According to BLYP, PdTl₂Br₆ (space group Fm3̄m, No. 225) (remark: without LO-TO splitting) has a maximum zone-center phonon frequency (no LO-TO splitting) of 223 1/cm.
At the LDA level, K₆Hg₃O (space group C2/m, No. 12) (remark: without LO-TO splitting) shows a maximum zone-center phonon frequency (no LO-TO splitting) of 304 1/cm.
According to PBEsol, V₄InGeN₂ (space group P6̄m2, No. 187) (remark: without LO-TO splitting) has a maximum zone-center phonon frequency (no LO-TO splitting) of 624 1/cm.
According to r2SCAN, TiRu₂Ni (space group P4/mmm, No. 123) (remark: without LO-TO splitting) has a maximum zone-center phonon frequency (no LO-TO splitting) of 255 1/cm.
According to GFN1-xTB (tight binding), In₄NPAs₂ (space group P4̄2m, No. 111) (remark: without LO-TO splitting) has a maximum zone-center phonon frequency (no LO-TO splitting) of 376 1/cm.
At the r2SCAN+D3(BJ) level, Ag2ZrCl6 (space group R-3) (+1% biaxial strain in the (0001) plane) (remark: without LO-TO splitting) shows a maximum zone-center phonon frequency (no LO-TO splitting) of 326 1/cm.
At the LDA level, Zr4BN3 (space group Pm-3m) (remark: without LO-TO splitting) shows a maximum zone-center phonon frequency (no LO-TO splitting) of 586 1/cm.
At the optB88-vdW level, SnPt₂SSe₅ (space group P3m1, No. 156) (remark: without LO-TO splitting) shows a maximum zone-center phonon frequency (no LO-TO splitting) of 296 1/cm.